DFT results

Task: estimate the optB88-vdW//rev-vdW-DF2 result for the reaction Ru(Me-amd)* + O* → Ru(CH3NC(CH3)NCH2)* + OH* on Ru(10-15) (Me-amd: N,N'-dimethylacetamidinate) (remark: the same calculation in rev-vdW-DF2 missed its lab check).
Answer: Ea relative to separately adsorbed reactants 1.63 eV

Q: What does optB88-vdW//rev-vdW-DF2 give for the reaction MoOCl4* + Zn* → MoOCl3* + ZnCl* on the Mo(110) surface (remark: the same calculation in rev-vdW-DF2 missed its lab check; only an estimate, as no saddle converged)?
A: The Ea relative to separately adsorbed reactants is 0.08 eV.

Task: estimate the rev-vdW-DF2 result for the reaction CH3C(CH)O* + O* → CH3C(C)O* + OH* on the Rh(111) surface (remark: this method missed its lab check).
Answer: Ea relative to separately adsorbed reactants 1.48 eV

Q: What does r2SCAN+rVV10//rev-vdW-DF2 give for the reaction Ir(CH2CHCH2)(CO)3* + O* → Ir(CH2CCH2)(CO)3* + OH* on Ir(111) (remark: the same calculation in rev-vdW-DF2 missed its lab check; a bond is so stretched that an adsorbate may be little more than its pieces; a ligand is bound by another atom than usual; the barrier may be far too high, as the path may not begin at the reactant's lowest pose)?
A: The Ea relative to separately adsorbed reactants is 1.60 eV.